DFT results

PBE run on ordered W0.5Mo0.5N (space group No. 164), under biaxial strain of +2% in the (0001) plane (remark: doubtful) finished: E_strained − E_unstrained = 15.53 meV/atom
rev-vdW-DF2 run on ordered Ta0.5Nb0.5As0.5P0.5 (space group No. 44), [001]–[010] shear strain: +6.75% finished: E_strained − E_unstrained = 25.32 meV/atom, shear stress τ = 7.316 GPa
PW91 run on ordered Sn0.5Si0.25Ge0.25Se2, free-standing 2D crystal, biaxially strained in plane by +4.8% finished: E_strained − E_unstrained = 43.41 meV/atom, avg. in-plane σ_2D (tension > 0) = 3.278 N/m
SevenNet-0 (machine-learned potential) run on ZnN2O6 (space group No. 205), under biaxial strain of -1.5% in the (110) plane finished: E_strained − E_unstrained = 1.075 meV/atom, mean biaxial stress (tension positive) = -0.925 GPa
r²SCAN run on GaAlNP (space group No. 156), under biaxial strain of -0.8% in the (0001) plane finished: E_strained − E_unstrained = 1.548 meV/atom, mean biaxial stress (tension positive) = -2.070 GPa
PET-OMAD-S+D3(BJ) (machine-learned potential) run on strontium hydride fluoride (space group No. 216), under biaxial strain of +1.5% in the (001) plane finished: E_strained − E_unstrained = 2.133 meV/atom, mean biaxial stress (tension positive) = 1.437 GPa
Stillinger-Weber (force field) run on wurtzite mercury telluride, (11-20) in-plane biaxial strain of +2.4%, no out-of-plane cell relaxation finished: E_strained − E_unstrained = 11.09 meV/atom, mean biaxial stress (tension positive) = 2.104 GPa
PET-MAD-S 1.6 (machine-learned potential) run on Hf2Zr3CN4 (space group No. 166), (0001) in-plane biaxial strain of +1%, no out-of-plane cell relaxation finished: E_strained − E_unstrained = 3.698 meV/atom, mean biaxial stress (tension positive) = 4.801 GPa